First-principles data

crystal & symmetry & case & theory & remark & result \\
\hline
Cs$_{4}$Co$_{2}$Se$_{3}$SF$_{2}$ & Cm, monoclinic & - & hybrid DFT (HSE06) & - & volume 23.9 Å³ per atom \\
CaPt$_{2}$Ga$_{2}$ & P4/nmm, tetragonal & - & PET-MAD-S 1.6 (machine-learned potential) & - & bulk modulus 94 GPa \\
Ti$_{5}$Ge$_{3}$ & Fmmm, orthorhombic & neutral missing Ti atom (11-fold site), 32-atom host supercell & DFT (PBEsol) & - & density of states within about 0.4 eV of the Fermi level 1.038 states/eV per atom \\
ZrS (zirconium monosulfide) & P4/nmm, tetragonal & S-site N, on 1 of 16 sublattice sites & DFT (r2SCAN) & doubtful & substitution energy 0.53 eV \\
Mg2HgZnSe2S2 & C2 & - & hybrid DFT (HSE06) & - & volume 24.4 Å³ per atom \\
SrSiV2O8 & P-3 & neutral O vacancy (3-fold site), 36-atom cell, from the pure elements & DFT (r2SCAN) & - & defect formation energy 4.55 eV \\
KMoPO5Cl & P4/nmm & (100) surface, 6.4 Å film & DFT (LDA) & - & largest spin moment on one atom 0.769 μB \\
(101) Pt$_{4}$Ag surface & I4/m, tetragonal & 9.9 Å thick film & DFT (PBEsol) & - & work function 5.27 eV \\